{"compound": "α-cristobalite SiO2(101) surface with 4.9 single silanol groups per nm²", "system": "band of the Hf-H stretch of HfH bonded to four O (one mode per cell) at the reacting site after the step O-Hf(OMe)3* → O-HfH(OMe)2* + H2C=O (earlier: Hf(OMe)4 monomer binds at O-H and loses OMe as MeOH), computational cell 1.6 nm² in area", "method": "rev-vdW-DF2", "remark": "such values missed their lab check in r2SCAN+rVV10; the product may have lower forms", "harmonic wavenumber [cm-1]": 1682}